Q: What does PW6B95-D3(BJ)//ωB97X-D3(BJ) give for the gas-phase abstraction Rh(MeCp)(chd) + Br → Rh(cyclo[C(CH2)CHCHCHCH])(chd) + HBr (chd: 1,3-cyclohexadiene) (remark: the same calculation in ωB97M-V missed its lab check on transition metals' reaction enthalpies)?
A: The molar reaction enthalpy Δ<sub>r</sub>H at T = 298 K is 11.5 kJ mol⁻¹.

Q: What does ωB97M-V//ωB97X-D3(BJ) give for the gas-phase abstraction RuF5 + GeH3 → RuF4 + GeH3F (remark: this method missed its lab check on transition metals' reaction enthalpies)?
A: The molar reaction enthalpy Δ<sub>r</sub>H at T = 298 K is -292.9 kJ mol⁻¹, the ΔG<sub>rxn</sub> (100 °C, 1 bar) is -294.5 kJ mol⁻¹, the ΔG<sub>rxn</sub> (200 °C, 1 bar) is -294.6 kJ mol⁻¹, the ΔG<sub>rxn</sub> (300 °C, 1 bar) is -294.6 kJ mol⁻¹ and the ΔG<sub>rxn</sub> (400 °C, 1 bar) is -294.5 kJ mol⁻¹.

Q: What does PW6B95-D3(BJ)//ωB97X-D3(BJ) give for gas-phase HI activation by Mo(CH<sub>2</sub>CHCHCH<sub>2</sub>)<sub>2</sub> through oxidative addition to yield MoH(CH<sub>2</sub>CHCHCH<sub>2</sub>)<sub>2</sub>I (remark: the same calculation in ωB97M-V missed its lab check on transition metals' reaction enthalpies; a species has a lower, rearranged form)?
A: The molar reaction enthalpy Δ<sub>r</sub>H at T = 298 K is -188.9 kJ mol⁻¹.

Task: estimate the PBE0-D3(BJ)//ωB97X-D3(BJ) result for the gas-phase ligand exchange W((CH3)3CN)2(N(CH3)2)2 + AlH3 → WH((CH3)3CN)2(N(CH3)2) + AlH2(N(CH3)2) (remark: not checked against measurements).
Answer: molar reaction enthalpy Δ<sub>r</sub>H at T = 298 K -32.1 kJ mol⁻¹

Q: What does PW6B95-D3(BJ)//ωB97X-D3(BJ) give for the gas-phase silylation reaction Ru(CH<sub>2</sub>CHCH<sub>2</sub>)<sub>2</sub>(cod) + Si<sub>2</sub>H<sub>6</sub> ⟶ Ru(CH<sub>2</sub>CHCH<sub>2</sub>)(SiH<sub>3</sub>)(cod) + SiH<sub>3</sub>CH<sub>2</sub>CHCH<sub>2</sub> (cod: 1,5-cyclooctadiene) (remark: not checked against measurements)?
A: The molar reaction enthalpy Δ<sub>r</sub>H at T = 298 K is 21.3 kJ mol⁻¹.

Task: estimate the ωB97M-V//ωB97X-D3(BJ) result for the gas-phase reaction AlH<sub>2</sub>Cl + H<sub>2</sub> → AlH<sub>3</sub> + HCl.
Answer: molar reaction enthalpy Δ<sub>r</sub>H at T = 298 K 150.8 kJ mol⁻¹, ΔG<sub>rxn</sub> (100 °C, 1 bar) 147.0 kJ mol⁻¹, ΔG<sub>rxn</sub> (200 °C, 1 bar) 146.2 kJ mol⁻¹, ΔG<sub>rxn</sub> (300 °C, 1 bar) 145.6 kJ mol⁻¹ and ΔG<sub>rxn</sub> (400 °C, 1 bar) 145.2 kJ mol⁻¹

Q: What does PBE0-D3(BJ)//ωB97X-D3(BJ) give for the gas-phase protolysis Ru(acac)2(CO)2 + HCOOH → Ru(HCOO)(acac)(CO)2 + Hacac (Hacac: acetylacetone (enol), acac: acetylacetonate) (remark: the same calculation in ωB97M-V missed its lab check on transition metals' reaction enthalpies)?
A: The molar reaction enthalpy Δ<sub>r</sub>H at T = 298 K is 33.7 kJ mol⁻¹.

Q: What does PW6B95-D3(BJ)//ωB97X-D3(BJ) give for the formation of Al(CH<sub>3</sub>CH)(C<sub>2</sub>H<sub>5</sub>)<sub>2</sub> and CHF<sub>3</sub> from Al(C<sub>2</sub>H<sub>5</sub>)<sub>3</sub> and CF<sub>3</sub> via gas-phase abstraction?
A: The molar reaction enthalpy Δ<sub>r</sub>H at T = 298 K is -54.2 kJ mol⁻¹.